Q: What does r²SCAN give for In2IrBa8 (C2/m)?
A: The ρ × λ (worst axis) is 93.3 ×10⁻¹⁶ Ω m² and the spin polarisation of the current is 21 %.